| Formula | Functional | Result |
|---|---|---|
| Mo Σ27(552) GB with C segregated to interstitial position 1 | r²SCAN | segregation energy per defect -2.02 eV; boundary energy 1.38 J/m²; excess volume 0.319 Å |
| O-segregated Σ3(111) Mo GB (2-fold cell, interstitial site 2) | PET-MAD (a learned potential) | segregation energy per defect -2.13 eV; boundary energy 0.81 J/m²; excess volume 0.317 Å |
| Mo Σ5(210) GB with interstitial S (site 2) and a vacancy (expanded site) | r²SCAN | segregation energy per defect -3.07 eV; excess volume 0.782 Å |